DFT results

With r2SCAN, we obtain for tetragonal Ni₂Nb [I4/mmm] a lattice constant a of 3.159 Å, a lattice constant c of 7.813 Å, a density of 8.959 g/cm³, a mean distance to the nearest neighbour of 2.583 Å and a shortest distance between two atoms of 2.581 Å.
With r2SCAN, we obtain for cubic In₁₅TaPd₁₆ [Fm-3m] a lattice constant a of 13.07 Å.
With PBEsol, we obtain for lutetium-site hafnium in tetragonal MnLu₂Se₄ [I4₁/amd] (1 in 8) a lattice constant a of 7.926 Å, a lattice constant c of 11.19 Å, a mean distance from the doped site to its 6 nearest neighbours of 2.681 Å and a change in volume per atom of -1.500 %.
Calculations on tin-site zinc in trigonal SnPtCa [P31m] (1 in 9) with r2SCAN yield a lattice constant a of 7.354 Å, a lattice constant c of 4.204 Å, a mean distance from the doped site to its 4 nearest neighbours of 2.797 Å and a change in volume per atom of -0.978 %.